{"compound": "4H-SiC", "system": "Mg_Si–As_Si", "method": "HSE06", "remark": "shallow levels aren't counted", "upper limit of the stable charge-state range [e]": 1, "most negative stable charge state [e]": -1}
{"compound": "m-HfO2", "system": "O_i–S_O", "method": "HSE06", "remark": "S_O–O_i(+6) has rearranged away from the named sites; S_O–O_i(+6) may not be converged; shallow levels aren't counted", "upper limit of the stable charge-state range [e]": 6}
{"compound": "monoclinic Ga2O3", "system": "Si_Ga–Li_Ga", "method": "HSE06", "remark": "shallow levels aren't counted", "upper limit of the stable charge-state range [e]": 1, "most negative stable charge state [e]": -1}